DFT results

Crystal & Space group & System & Functional & Remark & Result \\
\hline
AgCu8 & I4/mmm & +2.4% biaxial strain in the (001) plane, other dimensions held & r2SCAN & doubtful: the k-mesh, or the interpolation on it, may be too coarse & D(E) averaged from about 0.2 eV below to about 0.2 eV above EF 0.292 states/eV per atom \\
MgYNi2P2 & P-3m1 & - & PBEsol & - & D(E) averaged from about 0.2 eV below to about 0.2 eV above EF 0.424 states/eV per atom; G_Hill 51.07 GPa; VRH Young's modulus 132.1 GPa; C11 257.0 GPa; C12 117.1 GPa; C13 70.43 GPa \\